{"formula": "tetragonal intermetallic CoSn2", "sg": "I4/mcm, tetragonal", "case": "(100) surface plane, 9.4 Å film", "xc": "r²SCAN", "specific surface energy [J m⁻²]": 0.84}
{"formula": "orthorhombic barium calcium oxide BaCaO2", "sg": "Pnma, orthorhombic", "case": "(010) surface plane, 3.7 Å film", "xc": "HSE", "electron affinity [eV]": 0.79}
{"formula": "orthorhombic Nb4AsP3", "sg": "Pmm2, orthorhombic", "case": "point defect V(As) (q = 0) (site 1 of 2), 32-atom cell, from the pure elements", "xc": "AM05", "remark": "doubtful: it includes the strain energy of another functional's geometry", "formation energy [eV]": 4.05}
{"formula": "cubic intermetallic MnCoPtAl", "sg": "F-43m, cubic", "xc": "PBEsol+DMFT", "largest paramagnetic-state d-shell local moment at long times [μB]": 3.689, "largest instantaneous d-shell magnetic moment [μB]": 3.823}